Simulation summary

Q: What does r²SCAN+rVV10 give for the reaction Ru(acac)3 → C15H20O6Ru* + H* (by C-H scission; Ru(acac)3 = tris(acetylacetonato)ruthenium) on native-oxide model for ruthenium consisting of a disordered RuO2 layer on Ru(0001) with 3.8 OH per square nanometre (cell footprint 1.57 nm²) (remark: one patch of a glass that a learned potential made)?
A: The H–O separation at the saddle point for the bond that forms is 1.16 Å, the d_TS(C–H) of the bond cleaved in the reaction is 1.46 Å and the TS imaginary frequency (lower bound) is 1165 cm-1.

Q: What does r²SCAN+rVV10 give for the reaction C8H11O3Si* + H2O → C8H12O3Si + OH* at a full inhibitor layer of trimethoxy(phenyl)silane (bound by SiPh(OMe)3 + H* → SiC8H11O2* + CH4O; 2.5 per nm²) on a-HfO2 with an OH site density of 6.7 sites/nm² (cell footprint 1.19 nm²) (remark: an unconfirmed saddle; one patch of a glass that a learned potential made)?
A: The H–O separation at the saddle point for the bond that forms is 1.13 Å, the O–Hf separation at the saddle point for the bond that forms is 2.17 Å, the d_TS(O–H) of the bond cleaved in the reaction is 1.25 Å, the shorter of the two scissile oxygen–hafnium bond distances at the transition state is 2.48 Å, the longer of the two scissile O–Hf bond lengths in the TS geometry is 2.80 Å and the TS imaginary frequency (lower bound) is 65 cm-1.